Compound & Space group & System & Functional & Volume per atom [Å³/atom] \\
\hline
BaLa2Hg3 & P4/mmm & - & r²SCAN+D3(BJ) & 31 \\
Al1 Zn3 & Pm-3m, #221 & - & BEEF-vdW & 16 \\
Au1 Sr2 & I4/mmm, #139 & - & rMS-RPBEl & 38 \\
Hf1 N2 Zn1 & P3m1, #156 & - & PET-OMat-S (machine-learned potential) & 12 \\
ordered Mg$_{0.75}$Zn$_{0.25}$O & C2/m, #12 & - & DFT (PBEsol) & 9 \\
As1 Au1 Pb1 & P3m1, #156 & - & r²SCAN+rVV10 & 24 \\
ordered Ga$_{0.8}$Al$_{0.2}$P$_{0.8}$As$_{0.2}$ & I-4m2, #119 & - & DFT (PBEsol) & 21 \\
Al2 Ga1 N3 & C222, #21 & - & DFT-LDA & 11 \\
zirconium ditelluride (ZrTe$_{2}$) & R-3m, #166 & 3 GPa & SCAN+rVV10 & 29 \\
ordered Hg$_{0.4}$Zn$_{0.6}$S$_{0.4}$Te$_{0.6}$ & Imm2, #44 & uniaxial strain ∥ [100]: -1% & HSE06 hybrid DFT & 27 \\
ordered IrPTe$_{0.75}$S$_{0.25}$ & R3, #146 & - & HISS & 17 \\
SrMgIn2Zn2 & P-3m1 & - & r²SCAN+rVV10 & 23 \\